oxidative addition [Rh(Me-amd)(CO)2] + HF → [RhH(Me-amd)F(CO)2] in the gas phase, Me-amd: N,N'-dimethylacetamidinate / PBE0-D3(BJ)//ωB97X-D3(BJ) (remark: the same calculation in ωB97M-V missed its lab check on transition metals' reaction enthalpies; a species has a lower, rearranged form) / reaction enthalpy at 298 K 63.0 kJ/mol
gas-phase ligand exchange Ru(Me-amd)2(CO)2 + AlCl3 → Ru(Me-amd)Cl(CO)2 + Al(Me-amd)Cl2, Me-amd: N,N'-dimethylacetamidinate / r²SCAN-D4//ωB97X-D3(BJ) (ωB97X-V for some structures) (remark: not checked against measurements) / reaction enthalpy at 298 K -43.7 kJ/mol
gas-phase ligand-exchange reaction HfH2F2 + BH3 → HfH3F + BH2F / ωB97M-V//ωB97X-D3(BJ) (remark: not checked against measurements) / reaction enthalpy at 298 K 91.9 kJ/mol / Gibbs energy of reaction at 100 °C and 1 bar 88.9 kJ/mol / Gibbs energy of reaction at 200 °C and 1 bar 88.2 kJ/mol / Gibbs energy of reaction at 300 °C and 1 bar 87.6 kJ/mol / Gibbs energy of reaction at 400 °C and 1 bar 87.0 kJ/mol
reaction of Cu(acac)2 with BCl3 in the gas phase to give Cu(acac)Cl and BCl2OC(CH3)(CHC(CH3)(O)), acac: acetylacetonate / r²SCAN-D4//ωB97X-D3(BJ) (remark: not checked against measurements) / reaction enthalpy at 298 K -74.6 kJ/mol